We ran r2SCAN meta-GGA on Al2B3N5 (No. 44) (pressure: 6 GPa) and found that its longest distance from N to its first shell of neighbours is 1.652 Å and its change in volume is -1.954 %.

When ZnCd4STe4 (No. 160) is calculated with r2SCAN meta-GGA, the volume is 31.8 Å³ per atom.

When Li2CN2 (I4/mmm) is calculated with r2SCAN meta-GGA, the mean electron mass is 0.73 electron masses.

When NiPtCo2 (No. 139) ((100) in-plane biaxial strain of -3%, no out-of-plane cell relaxation) is calculated with DFT (PBEsol) (remark: without LO-TO splitting), the top optical phonon is 288 cm⁻¹.

When In2ZnSr3 (No. 123) is calculated with DFT (PBEsol), the density of states within about 0.2 eV of the Fermi level is 0.625 states/eV per atom, the Drude plasma energy (mean over directions) is 4.689 eV, the Drude plasma energy (in the basal plane) is 4.712 eV, the Drude plasma energy (along c) is 4.643 eV, the resistivity times mean free path, ρλ (mean over directions) is 14.85 10⁻¹⁶ Ω m² and the resistivity times mean free path, ρλ (in the basal plane) is 15.31 10⁻¹⁶ Ω m².

When SnRaCl5F (No. 8) is calculated with MVS, the mean electron mass is 0.59 electron masses.

We ran rMS-RPBEl on BaAgZnGa2 (I-4m2) and found that its density of states within about 0.2 eV of the Fermi level is 0.542 states/eV per atom.

When BiPtBaO6 (No. 149) (uniaxial strain ε = -0.5% along [11-20]) is calculated with HSE06 hybrid DFT (remark: doubtful: the cell isn't fully relaxed), the calculated band gap is 0.00 eV.

We ran DFT (PBEsol) on Al2NbTi3C2 (No. 156) and found that its lowest optical phonon at the zone centre (negative if imaginary) is 93.51 cm⁻¹.

We ran rSCAN on MgKRbCl4 (No. 107) and found that its volume is 27.8 Å³ per atom.

When ruthenium aluminide (No. 10) is calculated with HSE06 hybrid DFT, the density of states within about 0.4 eV of the Fermi level is 0.617 states/eV per atom.

When ZnBaGe (No. 194) is calculated with PET-MAD-S 1.6 (machine-learned potential) (remark: without LO-TO splitting), the top optical phonon is 192 cm⁻¹.

When BiZn4TeSBr (No. 119) is calculated with HSE06 hybrid DFT, the volume is 23.7 Å³ per atom.

We ran DFT (PBEsol) on tribarium diantimonide (No. 164) and found that its lowest optical phonon at the zone centre (negative if imaginary) is 59.08 cm⁻¹.

We ran r2SCAN meta-GGA on AlIn4N4Sb (No. 160) (remark: doubtful) and found that its density of states within about 0.2 eV of the Fermi level is 0.163 states/eV per atom.

When Hf3Si4C7 (R3m) (on the lattice of Ti3Si4C7) is calculated with r2SCAN meta-GGA (remark: without LO-TO splitting), the top optical phonon is 974 cm⁻¹.

We ran DFT (PBEsol) on CuTiGe (No. 129) (keeping the ZrCuGe lattice) and found that its resistivity at 300 K is 25.0 μΩ cm.

When cobalt monoboride (No. 63) (+1.12% [010]/[100] shear strain) is calculated with r2SCAN meta-GGA, the lowest optical phonon at the zone centre (negative if imaginary) is 193.1 cm⁻¹.

When AgAuCl6 (No. 148) (-1% isotropic strain within the (0001) plane) is calculated with r²SCAN+D3(BJ)-ATM, the calculated smallest direct gap is 0.511 eV.

We ran r2SCAN meta-GGA on Ca6SiGeO2 (No. 225) (remark: doubtful: the cell and its end members may not have kept one structure) and found that its energy of mixing from Ca3GeO and Ca3SiO in the Pm-3m structure is 0.003 meV/atom.

When IrAgCu2 (P4/mmm) (at 2.5 GPa) is calculated with r2SCAN meta-GGA, the lattice constant a is 2.714 Å, the lattice constant c is 7.311 Å, the density is 13.17 g/cm³, the mean distance to the nearest neighbour is 2.623 Å, the shortest distance from Cu to its first shell of neighbours is 2.595 Å and the longest distance from Cu to its first shell of neighbours is 2.714 Å.

We ran DFT (PBEsol) on B2 CoAl (Pm-3m) (+3% biaxial strain in the (111) plane, other dimensions held) and found that its lowest optical phonon at the zone centre (negative if imaginary) is 290.4 cm⁻¹.

We ran DFT (PBEsol) on ZnMg2N2 (No. 139) (pressure: 4 GPa) (remark: without LO-TO splitting) and found that its top optical phonon is 739 cm⁻¹.

We ran r2SCAN meta-GGA on In3CuRh2Mg3 (No. 189) and found that its resistivity from phonons at 300 K (in the basal plane) is 16.34 μΩ cm, its resistivity from phonons at 300 K (along c) is 25.64 μΩ cm, its electron-phonon coupling constant λ is 0.318 and its electrons' mean free path at 300 K is 9.791 nm.